At the ωB97M-V/SMD//B3LYP-D4 level, the second transition state in the aqueous cleavage of the Al-N bond of Al(OH)2(H2O)-NHAl(OH)2(H2O) (a cluster model of AlN) by H2SO4 (3 further explicit waters, etchant at 1 mol/L, its parts already together, a path on which the metal first binds the new group; at this point: Al-N breaks and H transfer) shows a Al-N Wiberg bond order (bond to the leaving group) of 0.06, an intrinsic atomic orbital charge on the central Al of 1.53 e and an intrinsic atomic orbital charge on the leaving N of -1.10 e.